- a-Si3N4 with 4.3 NH2/nm² and 4.3 NH/nm², bis(ethylcyclopentadienyl)ruthenium adsorbed on a full inhibitor layer of butyltrihydroxysilane (bound by Si(nBu)(OH)3 + NH2* → SiC4H11O3* + NH3; 3.4 per nm²), supercell area 1.16 nm², p_gas = 10 Pa: transition-state theory on rev-vdW-DF2//r2SCAN+rVV10 (remark: not checked against measurements; one patch of a glass that a learned potential made; the slab has a lower form; with estimated vibrations) log10 θ_mol,eq (fractional, non-reactive) at 250 °C -6.9
- methylated amorphous SiO2 (a model of SiOCH), with 2.8 Si-CH3 and 1.4 OH per nm², carrying the product of O-H* + RuCp2 → O-Ru(C5H5)* + CpH, H2 adsorbed, 1.45 nm² cell, gas at 10 Pa: transition-state theory on optB88-vdW//r2SCAN+rVV10 (remark: not checked against measurements; one patch of a glass that a learned potential made; the slab may have a lower form) log10 θ_mol,eq (fractional, non-reactive) at 250 °C -7.7
- clean Ru(0001) surface, (tert-butylimido)tris(dimethylamido)tantalum adsorbed on a full inhibitor layer of (dimethylamino)trimethylsilane (bound by SiMe3(NMe2) → SiC5H14N* + ½ H2; 1.9 per nm²), supercell area 1.57 nm², p_gas = 10 Pa: transition-state theory on rev-vdW-DF2//r2SCAN+rVV10 (remark: not checked against measurements; with estimated vibrations) log10 θ_mol,eq (fractional, non-reactive) at 250 °C -15.2
- clean W(110) surface, diethyl disulfide adsorbed, supercell area 1.13 nm², p_gas = 10 Pa: transition-state theory on r2SCAN+rVV10 (remark: a lower, reacted state exists) log10 θ_mol,eq (fractional, non-reactive) at 250 °C 0.0
- amorphous Al2O3 surface with an OH density of 7.2 nm⁻², WOCl4 adsorbed, supercell area 1.11 nm², p_gas = 10 Pa: transition-state theory on ωB97M-V//r2SCAN+rVV10 (remark: not checked against measurements; includes a surface proton's move; one patch of a glass that a learned potential made; the slab has a lower form) log10 θ_mol,eq (fractional, non-reactive) at 250 °C 0.0
- amorphous HfO2 surface with an OH density of 6.7 nm⁻², tetrakis(dimethylamido)hafnium adsorbed on a full inhibitor layer of butanethiol (bound by BuSH + OH* → C4H9S* + H2O; 3.3 per nm²), supercell area 1.19 nm², p_gas = 10 Pa: transition-state theory on ωB97M-V//r2SCAN+rVV10 (remark: not checked against measurements; one patch of a glass that a learned potential made; with estimated vibrations) log10 θ_mol,eq (fractional, non-reactive) at 250 °C -6.8